Calculated properties

DD-PBE0 on HSE06 geometries gives a silicon-for-zirconium substitution in baddeleyite (zirconia) (charge +1, spin 1/2, about C1 symmetry, nucleus: Zr with 7 O at 2.03 to 2.29 Å, 2.12 Å from the atom with the most spin) (remark: the isotropic part is numerically unsure by about 3 MHz; the isotropic part lacks core polarization) an isotropic hyperfine parameter a for zirconium-91 of 9.97 MHz.